DFT results

| crystal | space group | system | method | remark | result |
|---|---|---|---|---|---|
| tetragonal Ni<sub>4</sub>Au<sub>3</sub> | #139 | - | DFT-HSE06 | - | calculated band gap 0.00 eV |
| trigonal NbMoSi<sub>2</sub>C<sub>4</sub> | #156 | - | r2SCAN+SOC | - | density of states within about 0.4 eV of the Fermi level 0.442 states/eV per atom |
| monoclinic Zr<sub>2</sub>Ti<sub>2</sub>As<sub>4</sub>Te<sub>3</sub>Se | #5 | - | PET-OMAD-S (machine-learned potential) | - | bulk modulus 79 GPa |
| TiNiAl2 | P3m1 | (11-20) surface, 7.0 Å film | DFT-HSE06 | doubtful: it includes the strain energy of another functional's geometry | surface energy 1.35 J/m² |